DFT results

| formula | symmetry | case | method | remark | result |
|---|---|---|---|---|---|
| V3Cr4 | R3m | (11-20) surface, 8.1 Å film | HSE06 hybrid DFT | - | vacuum work function 4.87 eV |
| trigonal Ge₂Si₅C₅ | P3m1 | Siᵢ× defect, cell size N_atoms = 48 | r2SCAN meta-GGA | - | DOS within ~0.4 eV of EF 0.092 states/eV per atom |
| tetragonal HgCd₄SeTe₄ | I4̄ | - | HLE17 | - | calculated largest gap near EF 0.996 eV; calculated electronic gap between occupied and empty levels 0.996 eV |
| cubic Al₁₆Ir₇Ti₆ | Fm3̄m | Ta_Ti defect, 1/6 substitution | r²SCAN+SOC | - | DOS within ~0.4 eV of EF 0.428 states/eV per atom |
| 6R-TaS2 | R3m | - | vdW-DF-C09 | doubtful: a reported test of magnetic order or of stability may not show what is said of it | DOS within ~0.4 eV of EF 0.524 states/eV per atom |
| Cu3SbS4 | Pmn21 | Pb substituting for Cu (site 1 of 2), 1 in 12 | HSE06 hybrid DFT | - | DOS within ~0.4 eV of EF 0.317 states/eV per atom |
| Mg2Au9Ag | P4/mmm | neutral Ag interstitial, 48-atom cell | r2SCAN meta-GGA | - | DOS within ~0.4 eV of EF 0.277 states/eV per atom |
| trigonal MoCrCN | P3m1 | (112̄0) face, thickness t = 8.3 Å | GGA-PBEsol | - | vacuum work function 4.28 eV |
| cubic BiAu₄Ba | F4̄3m | Sr_Ba defect, dopant: Sr, 25% | HSE06 hybrid DFT | - | DOS within ~0.4 eV of EF 0.259 states/eV per atom |
| CoAg | R-3m | Mn substituting for Co, 1 in 16 | HSE06 hybrid DFT | doubtful: the cells may be in different spin or electronic states, so their differences needn't come from the stated change | DOS within ~0.4 eV of EF 0.307 states/eV per atom; electron spin polarization in an energy window around EF -24.99 %; net spin magnetization integrated over the cell 35.98 μ_B |
| tetragonal CuPt₆Zr | P4/mmm | Pt_Zr× defect, 32-atom supercell, referenced to the pure elements | GGA-PBEsol | - | formation energy 4.62 eV |
| rhombohedral Sc₂GeTe | R3̄m | Sc_Ge× defect, 28-atom supercell, referenced to the pure elements | r2SCAN meta-GGA | - | formation energy 4.47 eV |